DFT results

formula, space group, system, method, remark, electron band mass [m_e], experiment
CdAl4Sb4O, R3m, -, mTASK, -, 0.19, -
B2 SrTe, -, at 3 GPa, DFT-LDA, doubtful: the gap is so narrow that the bands may be inverted, 0.35, -
PN2Br5, P1, -, DFT-LDA, doubtful, 1.38, -
rocksalt CaO, Fm-3m, -1.2% biaxial strain in the (110) plane, DFT (PBEsol), doubtful, 0.54, "unstrained CaO (phase not stated): electron mass 0.68 m_e (700 to 800 K, polaron, Hall mobility)"
zincblende AlN, -, +4.5% shear strain between [110] and [001], DFT (PBEsol), doubtful, 0.37, -
RbKC2O2, Cmcm, -3% uniaxial strain along [010], mBJ, -, 0.73, -
GeH3BCl5PPb, P21/m, at 1 GPa, HSE06+D3(BJ), -, 1.02, -
BeCN2, I-42d, -0.75% biaxial strain in the (001) plane, mBEEF, -, 0.93, -
C3H3IO2, Cmce, at 1.5 GPa, rVV10, -, 1.88, -
HfGe2SiO8, Pmmn, -, r2SCAN meta-GGA, -, 0.33, -
Al7P4Sb3, R3, -3% biaxial strain in the (11-20) plane, DFT (PBEsol), -, 0.31, -
C6F4Cl2, P21/c, -, optB88-vdW, -, 0.72, -
NaHSe, Cc, -, DFT (PBEsol), -, 0.35, -
NbSe2Cl2, -, "2D form, -1% uniaxial strain in its plane, at right angles to a shortest lattice vector", GLLB-SC, -, 1.26, -
C4H9N7, P21/m, -, PBEsol+D3, -, 2.25, -
Zn2HgS2Te, I-4m2, at 6 GPa, optB86b-vdW, -, 0.08, -